Computed values

C4 Mo1 Nb2 Ti1 (space group I-4m2), Fe_Mo, 1 in 4
functional: OFR2
remark: doubtful: it includes the strain energy of another functional's geometry
substitution energy: 1.88 eV

Ca1 Ir1 Ru1 (space group Imma)
functional: DFT-HSE06
calculated band gap Eg: 0.00 eV

In1 N2 Sc3 (space group P63/mmc), As_N, 1 in 12
functional: DFT-HSE06
remark: doubtful
electronic DOS in a window of about ±0.4 eV centered on the Fermi energy: 0.272 states/eV per atom

BaMnFeP2 (space group I-4m2), Cl substituting for P, 1 in 10
functional: DFT-r2SCAN
remark: doubtful
electronic DOS in a window of about ±0.4 eV centered on the Fermi energy: 0.497 states/eV per atom
spin polarization near the Fermi level: 32.69 %
net magnetic moment of the simulation cell (spin only): 6.512 μ_B
highest spin moment of any atom: 3.837 μ_B

ZrTi3Pt4Pd8 (space group I4/mmm)
functional: DFT-HSE06
remark: doubtful: the average over energy may be far from the value at the Fermi level itself, and can even change the other way
electronic DOS in a window of about ±0.4 eV centered on the Fermi energy: 0.344 states/eV per atom

C1 Pd3 (space group P6322)
functional: DFT-r2SCAN
formation energy: 0.15 eV atom⁻¹

UPt3 (space group P63/mmc)
functional: mBEEF
total magnetic moment per atom: 0.41 μ_B/atom

B20 PdAl, Cd_Al, 1 in 16
functional: DFT-HSE06
substitution energy: 1.69 eV